We ran HSE06 on the In_Hf–Ta_Hf pair in monoclinic HfO2 (#14) (lowest-energy configuration for each charge state) (remark: not checked against measurements) and found that its (0/1-) acceptor level above the valence band is 4.78 eV, its ∂(ε(0/-1) − E_VBM)/∂P is 18 meV/GPa and its pressure derivative of the (0/-1) level depth below the conduction-band minimum is -17 meV/GPa.
When an O atom (bonded to 4 In; 3.60 Å from the defect) at two interstitial H from a split H2 (charge 0; as one H on metal and a hydroxyl; the metals nearest to either H are In at 1.7 Å, In at 2.7 Å, In at 2.8 Å, In at 2.9 Å and In at 3.2 Å) in amorphous In2O3 (a-In2O3) is calculated with r2SCAN (remark: such values missed their lab check; a learned potential made the glass; includes a lasting rearrangement of the glass), the ¹⁷O C_Q is -2.95 MHz and the quadrupolar asymmetry is 0.62.
We ran HISS on the point defect As_Ga in beta-Ga2O3 (#12) (4-fold O-coordinated Ga site, mean distance 1.84 Å, total magnetic moment 0 μB for q = +2 and 1 μB for q = +1) (remark: one charge is never the lowest (negative U); such values missed their lab check) and found that its relaxation energy in charge state +2, from the equilibrium geometry of charge state +1 is 2.49 eV, its SHR in charge state +2, from the geometry of charge state +1 is 51, its effective phonon energy ħΩ in charge state +2, along the +2/+1 configuration coordinate is 46 meV and its effective phonon energy ħΩ in charge state +1, along the +2/+1 configuration coordinate is 46 meV.
We ran PBEsol on r2SCAN+rVV10 geometries on a substrate-free ZrO2 film with a thickness of 6 cation layers, cut parallel to the (011) plane of the polar Pca21 crystal (P ∥ c, 3 H2O(ads) per face and 1 H⁺ transferred (+ face → − face) per 38 Å² cell) (remark: not checked against measurements; some molecules are loosely bound and turn easily; sensitive to the arrangement of H) and found that its vacuum-level shift on going from the negatively to the positively polarised face is -0.78 eV.